Computed values

When gaseous NbO(OMe)3 (name: trimethoxooxoniobium) is calculated with binary-encounter-Bethe (BEB) theory on Hartree-Fock orbitals with an ωB97M-V threshold (remark: not checked against measurements; Hartree-Fock's electronic state may differ from DFT's), the k_ion (Maxwellian electrons, k_BT = 2 eV) is 1.8e-16 m³/s, the k_ion (Maxwellian electrons, k_BT = 3 eV) is 1.9e-15 m³/s, the k_ion (Maxwellian electrons, k_BT = 5 eV) is 1.6e-14 m³/s and the k_ion (Maxwellian electrons, k_BT = 10 eV) is 9.7e-14 m³/s.
We ran r²SCAN with semicore states on an O atom (bonded to 1 In and 2 Ga at 1.82 to 2.28 Å) in amorphous In-Ga-O with In:Ga = 1:2 (non-defective cell, melt-quench realization 1) (remark: such values missed their lab check; a learned potential made the glass) and found that its ¹⁷O NMR quadrupolar coupling parameter C_Q is 5.25 MHz.
When the first intermediate in the aqueous cleavage of the Si-O bond of SiF3-OPO(OH)2 (a cluster model of phosphosilicate glass) by F⁻ (3 further explicit waters, etchant at 1 mol/L, associative path; at this point: adduct) is calculated with ωB97M-V/SMD//B3LYP-D4, the Wiberg bond index of the Si–O bond to the leaving group is 0.65, the intrinsic atomic orbital partial charge on the central silicon atom is 2.05 e and the intrinsic atomic orbital (IAO) charge of the departing oxygen is -0.99 e.
When an O atom (bonded to 1 In, 1 Ga and 1 Zn at 1.82 to 2.14 Å) in amorphous In-Ga-Zn-O (In:Ga:Zn = 2:1:1) (non-defective cell, melt-quench realization 5) is calculated with r2SCAN (remark: such values missed their lab check; a learned potential made the glass), the ¹⁷O NMR quadrupolar coupling parameter C_Q is 4.44 MHz and the asymmetry parameter η of the electric field gradient tensor is 0.89.
We ran r²SCAN + Boltzmann transport on flat, clean (010) facet of MnP-structured NiSi (smallest surface unit cell) (remark: this method missed its lab check on pure metals) and found that its fraction of drift momentum lost in surface scattering, 1 - p (0 if specular) is 0.370, its current-direction-averaged slope of film resistivity versus inverse thickness per surface, thick-film limit is 8.03 μΩ cm nm, its thickness-normalized surface resistivity contribution, Δρ·t per surface, thick film, [100] current direction is 5.07 μΩ cm nm, its thickness-normalized surface resistivity contribution, Δρ·t per surface, thick film, [001] current direction is 11.00 μΩ cm nm, its diffuse scattering fraction 1 - p before relaxation (0 for specular scattering) is 0.315 and its excess resistivity × film thickness per surface, thick-film limit, assuming completely diffuse surface scattering is 21.69 μΩ cm nm.
We ran r²SCAN ΔSCF on r²SCAN+rVV10 geometries on a B atom (bonded to 4 H and B) of intact adsorbed B2H6 on clean RuAl(110) slab (adsorption density 1.00 nm⁻²) (remark: not checked against measurements; at best metastable, as a reacted form is lower; a charge-transfer final state, so the main line may lie higher) and found that its B 1s binding energy shift with respect to B bound to 4 H and another B in gaseous B2H6 (adsorbate-free surface's work function added) is -2.53 eV and its final-state contribution to the B 1s core-level shift relative to B bonded to 4 H and B in gas-phase B2H6 after adding the work function of the adsorbate-free surface is -2.98 eV.
We ran ωB97X-D3(BJ) on the transition state for the oxidative addition reaction Ni(CO)3 + H2 → NiH2(CO)3 in the gas phase (step 2 of 2 along the singlet reaction coordinate) and found that its absolute frequency of the imaginary mode is 591 1/cm, its carbon–hydrogen interatomic distance for the additional bond joining the reactants is 2.01 Å, its Mayer bond order of the extra carbon–hydrogen bond connecting the two reactant fragments is 0.12 and its net Hirshfeld charge on the first reactant moiety is 0.12 e.
When an isolated slab with 2 metal-atom layers built from bulk P42/nmc HfO2 in the (101) orientation (reference cell for hkl: 3.6 × 3.6 × 5.2 Å, adsorbate loading per face: 4 H2O per 45 Å²) is calculated with r²SCAN+rVV10 (remark: not checked against measurements; it may have no barrier to the lower form; only metastable), the effective coordination number (ECN) in cation layer 1 from the surface, top and bottom averaged is 5.9.
When Al-site Sb in zinc-blende aluminum arsenide (F-43m) (+2 charge state, excluding phonon scattering by free carriers) is calculated with r²SCAN + T-matrix and Boltzmann transport (remark: this method missed its lab check on dopants that give free carriers; the defect's scattering is probably a little low), the κ_ph (T = 300 K, n_def = 1 × 10¹⁷ cm⁻³) is 100 W/m-K, the lattice thermal conductivity at room temperature for a defect concentration of 1 × 10¹⁸ cm⁻³ is 96.7 W/m-K, the lattice thermal conductivity (LTC) with 1 × 10^19 defects/cm^3 at room temperature is 75.7 W/m-K, the phonon thermal conductivity at room temperature and a defect density of 1 × 10²⁰ cm⁻³ is 35.2 W/m-K and the phononic thermal conductivity at room temperature with 1 × 10²¹ defects per cubic centimetre is 12.6 W/m-K.
We ran LAK on r²SCAN geometries on a Zn atom (bonded to 4 O at 1.93 to 2.15 Å) in amorphous In-Ga-Zn oxide (In:Ga:Zn = 3:1:2) (defect-free, quenched sample 3) (remark: such values missed their lab check; a learned potential made the glass) and found that its QCC C_Q for Zn-67 is -27.7 MHz.
We ran HSE06 on r²SCAN geometries on a Ga atom (bonded to 6 O at 1.88 to 2.17 Å) in amorphous In-Ga oxide (In:Ga = 1:1) (defect-free, quenched sample 3) (remark: such values missed their lab check; a learned potential made the glass) and found that its ⁷¹Ga quadrupolar coupling constant C_Q is 24.0 MHz.
When the gas-phase dissociative electron attachment e⁻ + TiCpH2 → TiH2⁻ + Cp is calculated with r²SCAN-D4//ωB97X-D3(BJ) (remark: not checked against measurements; a ground state's spin is unsure), the thermodynamic energy threshold E_thr at 0 K is 3.34 eV.
We ran RPBE on rescaled r²SCAN geometries on the F_Al–O_i pair (with F off-center) in aluminum (Al) (Fm-3m) (periodic simulation cell of 108 sites) (remark: not checked against measurements; takes r2SCAN's k-mesh correction, which is too large for this functional; may include binding to the vacancy beside F; the interaction reaches far, so further shells and periodic images may matter) and found that its binding energy of the lowest-energy configuration found (positive = attractive) is 0.288 eV.
We ran PBE0-D3(BJ) on the gas-phase reaction In(OiPr)3 → In(OiPr)2 + OiPr (remark: not checked against measurements) and found that its bond dissociation energy at 298 K (as an enthalpy) is 280.5 kJ/mol and its reaction entropy change at 298 K, 1 bar is 203 J/(mol K).
We ran r²SCAN+rVV10 on orthorhombic Pca2_1 ZrO2 with Y and Ti on 6.25% and 3.12% of the cation sites and compensating V_O on 1.56% of the O sites (relaxed lattice parameters and positions (zero stress), one Zr29Y2TiO63 SQS, no configurational averaging) and found that its mass density is 5.895 g/cm³ and its effective polar phonon frequency is 290 1/cm.
We ran HSE06 on near-interface oxygen vacancy in a-HfO2/a-InGa3Zn2O8 (mixed Ga/In/Zn coordination (1/1/1), 2.6 Å inside a-InGa3Zn2O8 from interface 2) (remark: one site in one model; a metastable level; the glass itself may hold the carrier; this method missed its lab check; includes rebonding) and found that its energy of the vertical +1 → 0 charge transition level measured from the valence band edge of amorphous InGa3Zn2O8 is 3.38 eV, its relaxation energy after the vertical transition from charge +1 to 0 is 1.00 eV, its energy of the vertical 0 → +1 charge transition level measured from the valence band edge of amorphous InGa3Zn2O8 is 0.73 eV, its relaxation energy after the vertical transition from charge 0 to +1 is 1.64 eV and its mass-weighted atomic displacement on charge capture or emission, ΔQ (+1/0) is 10.6 amu^½ Å.
When 1,3-cyclohexadiene adsorbed on hydroxylated α-Al2O3(0001), with 15.3 bridging OH per nm² (adsorbed as the whole molecule, 0.73 per square nanometre) is calculated with r²SCAN+rVV10 (remark: not checked against measurements), the adsorption energy (negative if bound) is -0.60 eV.
When an isolated pair of neutral C and P atoms (lowest electronic state found, relative to the separate atoms) is calculated with scalar-relativistic ωB97M-V (remark: not checked against measurements), the V(r = 0.07 Å) is 11625.6 eV, the V(r = 0.1 Å) is 6895.9 eV, the V(r = 0.125 Å) is 4848.0 eV, the V(r = 0.15 Å) is 3588.7 eV, the V(r = 0.2 Å) is 2182.9 eV and the V(r = 0.25 Å) is 1431.9 eV.
When a single gas-phase pair of neutral N and Al atoms (lowest electronic state identified) is calculated with scalar-relativistic r²SCAN, the HOMO energy at 0.07 Å is -2.31 eV, the HOMO energy at 0.1 Å is -2.29 eV, the HOMO energy at 0.125 Å is -2.01 eV, the HOMO energy at 0.15 Å is -2.73 eV, the HOMO energy at 0.2 Å is -10.08 eV and the HOMO energy at 0.25 Å is -9.12 eV.
We ran r²SCAN+rVV10 on a free-standing Hf0.5Zr0.5O2 slab (parent phase: monoclinic P21/c, orientation: (110), cation layers: 8) (alternate-plane Hf/Zr ordering, ε_biaxial = -1.5%, bare surfaces) (remark: not checked against measurements) and found that its avg. bond length (cation layer no. 1 from the higher-vacuum-level surface) is 2.061 Å, its avg. bond length (cation layer no. 2 from the higher-vacuum-level surface) is 2.119 Å, its avg. bond length (cation layer no. 3 from the higher-vacuum-level surface) is 2.118 Å, its avg. bond length (cation layer no. 4 from the higher-vacuum-level surface) is 2.122 Å, its avg. bond length (cation layer no. 5 from the higher-vacuum-level surface) is 2.123 Å and its avg. bond length (cation layer no. 6 from the higher-vacuum-level surface) is 2.118 Å.
We ran B3LYP-D4/C-PCM on the second transition state in the aqueous cleavage of the Si-Ge bond of Si(OSiH3)3-GeH3 (a cluster model of SiGe under its native oxide) by HF (3 further explicit waters, etchant at 1 mol/L, associative path; at this point: Si-Ge breaks) and found that its Si(central)–Ge(leaving) bond length is 2.935 Å and its imaginary-mode frequency ν_i (magnitude) is 89 1/cm.
When an S atom (bonded to 4 Mo of the surface) of reacted SF6 (split into S (on Mo) and 6 × F (on Mo)) on clean Mo(110) (adsorption density 0.89 nm⁻²) is calculated with r²SCAN+rVV10 (remark: other products may be lower), the closest S–Mo contact distance to the surface is 2.38 Å, the d_max(S–Mo_surf) is 2.81 Å and the height along the surface normal, measured from the adsorbate-free slab's topmost heavy atom is 1.7 Å.
We ran r²SCAN-D4//PBE0-D3(BJ) on the gas-phase reaction Ir(Me-amd)(cod) → Ir(cod) + Me-amd (Me-amd: N,N'-dimethylacetamidinato, cod: 1,5-cyclooctadiene) (remark: not checked against measurements) and found that its bond dissociation energy at 298 K (as an enthalpy) is 443.7 kJ/mol.
When a substrate-free layer, 0.8 nm thick, parallel to the (110) plane of cobalt aluminide (CoAl) (Pm-3m) (4 atomic planes, ordered array of 8.9 O adatoms per nm² on the upper surface) is calculated with RPBE on rescaled PBEsol geometries (remark: not checked against measurements), the energy of adsorption per oxygen atom from 1/2 O2, negative when bound, neglecting zero-point vibrations is -3.00 eV.